DFT results

- MnTeS2 (space group R-3m), +2% biaxial strain in the (0001) plane: DFT (LDA) average volume per atom 19 A^3/atom
- 15R-ZnS (space group R3m), +1.5% biaxial strain in the (0001) plane: DFT-r2SCAN εzz (z normal to the (0001) plane) -0.852 %
- LaCr2SiGeC (space group P4mm): r²SCAN+SOC DOS near EF (about ±0.2 eV) 0.427 states/eV per atom, largest single-site spin moment (m_max) 2.053 μB, maximum absolute local orbital moment 0.006 μB
- magnesium cadmium zinc selenide MgCdZn4Se6 (space group P3m1), -1.5% uniaxial strain along [1-100]: DFT-PBEsol hole effective mass (harmonic mean over directions) 0.348 m_0, energy difference ΔE with respect to the unstrained lattice 1.143 meV atom⁻¹, uniaxial stress (tension positive) -0.944 GPa
- CuCPS (space group R3m): AM05 frequency of the lowest Γ-point optical mode (negative values denote imaginary frequencies) 22.57 cm-1
- zirconium tantalum tin sulfide ZrTaSn2S8 (space group P2/m): r²SCAN+D3(BJ) shortest Ta–neighbor distance in the first coordination shell 2.449 angstrom, maximum distance from Ta to its first-shell neighbors 2.488 angstrom
- Ti4PbSiC2 (space group P-6m2): DFT-PBEsol C33 285.1 GPa, C44 107.0 GPa, ν_VRH 0.222, polycrystalline longitudinal sound velocity 6.605 km s⁻¹, polycrystalline transverse sound velocity 3.947 km s⁻¹, Debye temperature from elastic constants 541.2 K
- CsRb2MnO4 (space group I-4): DFT-PBEsol ΔEf -1.7 eV/atom
- Ag2AsOF5 (space group Imm2), +1% biaxial strain in the (001) plane: PBEsol+D3 computed smallest direct gap 1.476 eV
- AlB2-type hafnium diboride, +1% uniaxial strain along [0001]: TPSS DOS near EF (about ±0.2 eV) 0.101 states/eV per atom, energy difference ΔE with respect to the unstrained lattice 1.249 meV atom⁻¹, uniaxial stress (tension positive) 4.186 GPa
- rubidium gold fluoride RbAuF6 (space group R-3), +0.5% biaxial strain in the (0001) plane: DFT-HSE06 computed smallest direct gap 4.565 eV
- magnesium chromium nitride Mg2CrN3 (space group C2/c): DFT-r2SCAN average volume per atom 11 A^3/atom